Computed values

Calculations on Zn4PbTe5 in R-3m with DFT (r2SCAN) yield a ΔEf of -0.27 eV per atom.
With DFT (PBEsol), we obtain for Ag2GeSiTe4 in Aem2 a ΔEf of 0.05 eV per atom.
With DFT (PBEsol), we obtain for CuSc3 in Cmcm a ΔEf of -0.10 eV per atom.
Calculations on HoSH in P-6m2 with PET-OMat-S (machine-learned potential) yield a ΔEf of -1.55 eV per atom.
With DFT (PBEsol), we obtain for PdCaBN in P4/nmm a ΔEf of -1.00 eV per atom.
With hybrid DFT (HSE06), we obtain for Mg8Pt4Pd2ZnAu in P2/m a ΔEf of -0.79 eV per atom.
Calculations on Sn3Li2GeTe6 in C2/m with PET-OMAD-S (machine-learned potential) yield a ΔEf of -0.41 eV per atom.
Calculations on NbMo2O8 in C2/m with DFT (r2SCAN) (remark: doubtful: it includes the strain energy of another functional's geometry) yield a ΔEf of -2.35 eV per atom.
With hybrid DFT (HSE06), we obtain for ordered W0.5Mo0.5Te2 in Cmm2 (remark: doubtful: it includes the strain energy of another functional's geometry) a ΔEf of -0.22 eV per atom.
With DFT (r2SCAN), we obtain for CsEuTe2 in P63/mmc a ΔEf of -1.49 eV per atom.
With SG4, we obtain for Hg5Be3S7Se in P3m1 a ΔEf of -0.31 eV per atom.
With hybrid DFT (HSE06), we obtain for L10-ordered AuFe a ΔEf of -0.04 eV per atom.